Compound & Case & Functional & Remark & Transition level above valence band (+1/0) [eV] \\
\hline
amorphous SiOCN with 11% H and one added La atom & mean over cells' lowest sites & PBEsol on r2SCAN geometries & not checked against measurements; the glass is a bond-switching model; charge or spin leaves the guest in some cells & 2.89 \\